According to PBEsol+DMFT, neutral interstitial chlorine in monoclinic MnCl4 (P2/c, #13) (30-atom simulation cell) has a maximum dynamically screened moment of a d shell in the paramagnetic state of 4.032 μB and a largest instantaneous d-shell magnetic moment of 4.132 μB.
At the optB88-vdW level, rhenium on the ruthenium site in double perovskite NaLa2RuO6 (1/4 substitution) (remark: not the ground state) shows a total magnetic moment per cell of 7 μB and a largest local spin magnetic moment μ_spin of 1.693 μB.
At the LDA level, cubic LaMnAl3 (Pm-3m, #221) shows an electronic density of states near the Fermi level (within about 0.4 eV) of 0.372 states/eV per atom.
At the LDA level, a (001) film of CaTiF6 (about 8 Å thick, with H for the outermost F) shows an ionization energy of 7.0 eV.
According to MS-B86bl, trigonal In4GaB3Sb8 (P3m1, #156) (remark: doubtful: the cell isn't fully relaxed) has a volume of 28 Å³ per atom.
At the PBEsol+DMFT level, hexagonal CoNi2InSb (P-6m2, #187) shows a maximum dynamically screened moment of a d shell in the paramagnetic state of 0.215 μB and a largest instantaneous d-shell magnetic moment of 1.341 μB.
According to HSE, a (100) slab of Sc2ZrIn (thickness ≈ 13 Å, indexed as {110} in the underlying tetragonal cell, Ti substituted for the outermost Sc) has an electronic density of states near the Fermi level (within about 0.2 eV) of 0.863 states/eV per atom.
At the r2SCAN+SOC level, magnesium on the indium site (site 2 of 3) in tetragonal CoIn6 (P4/mmm, #123) (1/24 substitution) shows an electronic density of states near the Fermi level (within about 0.4 eV) of 0.565 states/eV per atom.
At the r²SCAN level, CsMgZn3As3 (Pmm2) shows a unit-cell parameter a of 4.197 Å, a cell length b of 4.283 Å, a lattice constant c of 10.72 Å, a crystallographic density Dx of 4.981 g/cm^3, a mean NN distance of 2.688 Å and a mean separation ⟨d⟩ between arsenic and its 4 closest neighbors of 2.565 Å.
According to r²SCAN, tetragonal ScZrSe (100) (P4/nmm, #129) (11.3 Å thick) has a surface formation energy of 1.3 J m⁻².
At the optB86b-vdW level, tetragonal FeCo2Pt (P4mm, #99) (remark: doubtful: it includes the strain energy of another functional's geometry) shows a formation energy per atom of 0.0 eV per atom.
According to MS-PBEl, selenium on the fluorine site (next to 1 Hf and 1 Li) in tetragonal Li2CaHfF8 (I-4, #82) (1/32 substitution) has a calculated largest eigenvalue gap in the neighborhood of the Fermi level of 3.086 eV and a calculated electronic gap between occupied and empty levels of 1.173 eV.
According to LDA, lead on the aluminum site in tetragonal Ti3Al (I4/mmm, #139) (1/9 substitution) has an electronic density of states near the Fermi level (within about 0.4 eV) of 1.129 states/eV per atom.
According to vdW-DF-C09, triclinic LiC2HO2 (010) (P-1, #2) (4.7 Å thick) has an ionization energy of 6.1 eV.
At the r²SCAN level, neutral boron in an interstitial position in monoclinic Sr3Zn8Ga3 (C2/m, #12) (28-atom simulation cell) shows an electronic density of states near the Fermi level (within about 0.4 eV) of 0.376 states/eV per atom.
According to GGA-PBEsol, gallium on the silicon site in cubic Cs2SiH6 (Fm-3m, #225) (1/8 substitution) has a total magnetic moment per cell of 1 μB and a largest local spin magnetic moment μ_spin of 0.101 μB.
At the r²SCAN level, a neutral iodine-site vacancy (next to 6 Cs) in tetragonal Cs3MnI5 (I4/mcm, #140) (36-atom simulation cell) shows a total magnetic moment per cell of 19 μB and a largest local spin magnetic moment μ_spin of 4.374 μB.
According to N12, a neutral Al-on-Ti antisite (site 5 of 6) in Ti6Cu5Al (P4mm) (48-atom cell, from the pure elements) (remark: doubtful: it includes the strain energy of another functional's geometry) has an energy of formation of -0.2 eV.
According to r²SCAN, gallium on the nickel site (site 2 of 3) in rhombohedral Ba6Ni5O15 (R32, #155) (1/5 substitution) has a calculated largest eigenvalue gap in the neighborhood of the Fermi level of 1.326 eV and a calculated electronic gap between occupied and empty levels of 0.000 eV.
At the HSE level, tetragonal AgCu5 (110) (P4/mmm, #123) (5.6 Å thick) (remark: doubtful: it includes the strain energy of another functional's geometry) shows a surface formation energy of 1.2 J m⁻².
At the HSE level, a neutral strontium-site vacancy (10-fold site) in tetragonal Sr2OPo (P4/nmm, #129) (32-atom simulation cell) (remark: doubtful) shows a calculated largest eigenvalue gap in the neighborhood of the Fermi level of 1.178 eV.
At the LDA level, cubic Sr6N2BiSb (Fm-3m, #225) shows a formation energy per atom of -1.3 eV per atom.
According to HSE, tetragonal SrCu2Si2 (100) (I4/mmm, #139) (4.1 Å thick) has an E_vac − EF of 3.4 eV.
According to r2SCAN+SOC, Sc4Pd2AgIn (R-3m) has an electronic density of states near the Fermi level (within about 0.4 eV) of 0.696 states/eV per atom.